Simulation summary

Q: What does HSE12s give for HgAl2Po4 (I-4)?
A: The calculated band gap is 0.89 eV.

Q: What does hybrid DFT (HSE06) give for Sn7Ge4Pb (P3m1) (remark: doubtful: it includes the strain energy of another functional's geometry)?
A: The formation energy is 0.08 eV/atom.

Q: What does HISS+SOC give for Nb2SSeTe2 (P3m1)?
A: The calculated band gap is 0.00 eV.

Task: estimate the LMBJ result for BiScO4 (Cmmm) (at 4 GPa).
Answer: electron effective mass 0.37 m_e

Task: estimate the PBEsol+D3(BJ) result for InCa2 (Cmcm) (at 3 GPa).
Answer: calculated band gap 0.00 eV

In the lab, ScAs (NaCl type, Fm-3m) shows a formation enthalpy of -272.7 kJ/mol (298 K).
Task: estimate the WC result for CsCl-type ScAs (Pm-3m).
Answer: formation energy -0.95 eV/atom

Q: What does DFT (PBEsol) give for Sn3SiC (Ima2)?
A: The formation energy is 0.37 eV/atom.

Q: What does SevenNet-0 (machine-learned potential) give for Fe7Pt (P4/mmm)?
A: The bulk modulus is 210 GPa.

Task: estimate the DFT (PBEsol) result for Mg3LiKO4 (Cm).
Answer: electron effective mass 0.38 m_e

Q: What does DFT (r2SCAN) give for Pd4RuTa (F-43m) (on the lattice of TaRuNi4)?
A: The bulk modulus is 679 GPa.

Task: estimate the N12 result for Co2SrGeP (Cm).
Answer: magnetic moment 0.12 μB/atom

Q: What does DFT (PBEsol) give for MoTiNb2 (P4/mmm) (-0.5% uniaxial strain along [001])?
A: The volume is 16.5 Å³/atom.

Q: What does DFT (r2SCAN) give for HfCaN2 (R-3m) (P2/m order)?
A: The volume is 13.0 Å³/atom.

Task: estimate the PBEsol+DMFT result for Co6MnTiSc4 (P-3m1).
Answer: largest lasting moment of a d shell in the paramagnet 2.153 μB, largest instantaneous moment of a d shell 2.836 μB and mass enhancement of the quasiparticles 1.992

Q: What does PET-OMat-S (machine-learned potential) give for Cu4PtRh3 (P2/m) (at 4 GPa)?
A: The volume is 13.0 Å³/atom.

Q: What does PET-OMat-S (machine-learned potential) give for V3WC2N2 (P-6m2)?
A: The volume is 9.4 Å³/atom.

Task: estimate the HSE06+D3(BJ) result for C4Se6 (P21/c) (at 2 GPa).
Answer: calculated band gap 1.70 eV

Task: estimate the AK13 result for Sr2Ba2SiGe (P-4m2) (remark: doubtful).
Answer: hole mass (harmonic mean over directions) 0.943 m_e

Task: estimate the HISS result for AlTi4SiC2 (P-6m2).
Answer: calculated band gap 0.00 eV

Task: estimate the DFT (PBEsol) result for InGeP (R3m).
Answer: bulk modulus 43 GPa

Task: estimate the DFT (r2SCAN) result for BaNb3O8 (C2/m).
Answer: density of states within about 0.4 eV of the Fermi level 0.417 states/eV per atom

Task: estimate the DFT (LDA) result for MnFe2B2 (P4/mbm) (remark: without LO-TO splitting).
Answer: highest zone-center phonon 703 cm-1

Task: estimate the hybrid DFT (HSE06) result for SnSiO3 (R3m).
Answer: electron effective mass 0.32 m_e

Task: estimate the DFT (r2SCAN) result for Al5Ag6Ti (Cmmm) (+0.5% biaxial strain in the (001) plane).
Answer: density of states within about 0.4 eV of the Fermi level 0.407 states/eV per atom, energy relative to the unstrained cell 0.263 meV/atom and mean in-plane stress, positive in tension 0.447 GPa

Q: What does optB88-vdW give for ZnBaSb2 (P4/nmm)?
A: The calculated band gap is 0.00 eV.

Q: What does LAK give for CrIr5 (P-62m)?
A: The density of states within about 0.2 eV of the Fermi level is 0.780 states/eV per atom.

Q: What does MACE-MPA-0 (machine-learned potential) give for Hg2Cd3Se4Te (Imm2)?
A: The formation energy is -0.44 eV/atom.

Q: What does DFT (PBEsol) give for BiAg3Rb2NaSb (R3m)?
A: The density is 5.387 g/cm³, the mean distance to the nearest neighbour is 3.002 Å, the lattice constant a is 6.236 Å, the lattice constant c is 23.30 Å and the mean distance from the Na site to its 18 nearest neighbours is 4.182 Å.

Q: What does DFT (PBEsol) give for NbNi2 (I4/mmm)?
A: The formation energy is -0.27 eV/atom.

Q: What does DFT (r2SCAN) give for CaSn2Te3 (P-3m1) (-2% biaxial strain in the (0001) plane)?
A: The volume is 32.1 Å³/atom.

Q: What does DFT (PBEsol) give for Cr2C (dichromium carbide) (Fddd) (-4.5% biaxial strain in the (001) plane)?
A: The density of states within about 0.4 eV of the Fermi level is 0.733 states/eV per atom, the energy relative to the unstrained cell is 84.65 meV/atom and the mean in-plane stress, positive in tension is -36.58 GPa.

Task: estimate the DFT (r2SCAN) result for BiTa5 (Cmmm) (on the lattice of Zr5Bi).
Answer: mean distance to the nearest neighbour 3.094 Å and mean distance from the Ta site to its 12 nearest neighbours 3.205 Å